Computed values

Dy3TaO7 (space group C2221)
functional: r²SCAN
hole eff. mass (a direction): 1.1 m0
effective hole mass parallel to b: 2.8 m0
hole mass parallel to the c-axis: 3.5 m0

Sr4SbNTe (space group Cmcm)
functional: r2SCAN+rVV10
hole mass parallel to the c-axis: 0.44 m0
hole eff. mass (a direction): 0.44 m0
effective hole mass parallel to b: 1.6 m0

HoBiI6 (space group C2)
functional: r2SCAN+rVV10
effective hole mass mh along the reciprocal axis a*: 1.1 m0
hole mass parallel to the c-axis: 1.7 m0
effective hole mass parallel to b: 2.2 m0

Na2Au2UTe4 (space group C2/m)
functional: r2SCAN+rVV10
effective hole mass parallel to b: 0.21 m0
mh* at 10° from [10−1]: 5.7 m0
mh* at 27° from [101]: 13 m0

Na2UO3 (space group C2/m)
functional: r2SCAN+U
hole effective mass at 2 degrees from the crystallographic a direction: 13 m0

CdSeF6 (space group R-3)
functional: r²SCAN
valence-band hole effective mass within the ab plane: 2.2 m0
hole mass parallel to the c-axis: 1.6 m0

La7HgBr12 (space group R-3)
functional: r2SCAN+rVV10
valence-band hole effective mass within the ab plane: 36 m0
hole mass parallel to the c-axis: 0.15 m0

KNaTl2O2 (space group Cm)
functional: r²SCAN
effective hole mass along a direction tilted 27° from the normal to the a–b plane: 1.1 m0
effective hole mass parallel to b: 1.9 m0
mh* at 5° from [10−1]: 2.4 m0

C10H9NO3S (space group P-1)
functional: r2SCAN+rVV10
hole effective mass at 23° from the normal to the ac plane: 2.4 m0
mh* at 7° from [1−11]: 9.5 m0
mh* at 28° from [10−1]: 36 m0

BiGa2AlS6 (space group C2/c)
functional: r²SCAN
hole effective mass at 6 degrees from the crystallographic a direction: 0.73 m0
effective hole mass along a direction tilted 6° from the normal to the a–b plane: 2.6 m0
effective hole mass parallel to b: 6.1 m0

BiTeSe (space group C2/m)
functional: r2SCAN+rVV10
effective hole mass parallel to b: 0.14 m0
effective hole mass along a direction tilted 3° from the normal to the a–b plane: 0.42 m0
hole effective mass at 3 degrees from the crystallographic a direction: 0.76 m0

TlBaVF6 (space group P3m1)
functional: r2SCAN+U
valence-band hole effective mass within the ab plane: 17 m0

Ba4Cr2NbS9 (space group P321)
functional: r²SCAN
valence-band hole effective mass within the ab plane: 15 m0
hole mass parallel to the c-axis: 0.54 m0

TlMnF6 (space group P-1)
functional: r2SCAN+U
mh* at 2° from [10−1]: 17 m0
mh* at 7° from [1−11]: 35 m0

K2Si4O9 (space group P-1)
functional: r²SCAN
hole effective mass along [1−10]: 8.0 m0
hole effective mass at 29 degrees from the crystallographic a direction: 28 m0

Tl3MnCl5 (space group I4/mcm)
functional: r2SCAN+U+rVV10
valence-band hole effective mass within the ab plane: 0.76 m0
hole mass parallel to the c-axis: 35 m0